Crystal	Symmetry	Case	Method	Surface energy per unit area [J/m2]
tetragonal SrRu2As2	I4/mmm	(0 0 1) facet	r2SCAN	0.73
WN2	P6422	(20-21) surface	r2SCAN	1.45